Simulation summary

Formula	Space group	System	expt.	Functional	Remark	Result
intermetallic Y5Rh2Au	Fmmm, orthorhombic	gold-site indium (In(Au)), 1 in 4	-	MGGAC	-	density of electronic states g(E) within roughly 0.4 eV on either side of the Fermi level 0.835 states/eV per atom
Rb2Si2Se5	C2/c, monoclinic	neutral selenium-site vacancy (V(Se)) (site 3 of 6), 36-atom cell, from the pure elements	-	hybrid DFT (HSE06)	-	defect formation enthalpy ΔHf 1.46 eV
intermetallic Sr6Zn5Al(010) surface	Cmmm, orthorhombic	16.2 Å film	-	DFT (PBEsol)	-	calculated VBM–CBM gap 0.00 eV
lanthanum yttrium lutetium oxide (La2YLuO6)	P2_1/c, monoclinic	neutral yttrium-on-lutetium antisite defect (Y(Lu)), 40-atom cell	-	hybrid DFT (HSE06)	-	calculated largest Eg near the Fermi energy 6.373 eV; calculated gap between the highest occupied and lowest unoccupied levels 6.373 eV
titanium cobalt nickel silicide (Ti2CoNi2Si10)	R-3m, rhombohedral	-	-	DFT (LDA)	-	density of electronic states g(E) within roughly 0.4 eV on either side of the Fermi level 0.312 states/eV per atom
manganese copper sulfide (MnCu4S5)	I-4, tetragonal	(100) slab, 8.1 Å film	-	DFT (r2SCAN)	-	magnetic moment 0.10 μB per atom
La6PtSe5	C2/m	-	-	DFT (r2SCAN)	-	formation enthalpy -2.10 eV per atom
bismoclite (BiOCl)	-	freestanding sheet, 2 layers	bulk BiOCl (P4/nmm): smallest direct gap = 3.5 eV (298 K, optical absorption)	DFT (LDA)	-	calculated smallest direct gap 3.044 eV
Co4Cu3PtNi6	P1	-	-	DFT (r2SCAN)	-	formation enthalpy 0.03 eV per atom
Rb3K2CuAsP	R3m	-	-	PET-OMat-S (machine-learned potential)	-	compression modulus 17 GPa
TlCuTiTe3	P21/m	(010) surface, 7.8 Å film	-	hybrid DFT (HSE06)	doubtful: it includes the strain energy of another functional's geometry	surface energy σ 0.26 J m-2
intermetallic RhCu3(100) surface	I4/mmm, tetragonal	7.3 Å film	-	DFT (PBEsol)	-	density of electronic states g(E) within roughly 0.2 eV on either side of the Fermi level 0.867 states/eV per atom
2H ε-GaSe	-	selenium-site tin (Sn(Se)) (site 1 of 2), 1 in 16	-	r2SCAN+D3(BJ)-ATM	-	calculated gap between the highest occupied and lowest unoccupied levels 0.000 eV
cobalt chromium telluride (CoCr2Te4)	-	slab cut parallel to the (001) plane, about 12 Å thick (on the ordered crystal's own axes)	-	DFT (PBEsol)	-	work function 4.58 eV
scandium iron selenide (Sc6FeSe2)	P-62m, hexagonal	(10-10) slab, 12.7 Å film	-	vdW-DF3-opt2	-	density of electronic states g(E) within roughly 0.2 eV on either side of the Fermi level 1.011 states/eV per atom
intermetallic MgZrNi2Bi2(110) surface	I-42d, tetragonal	10.9 Å film	-	r2SCAN+rVV10	-	surface energy σ 1.45 J m-2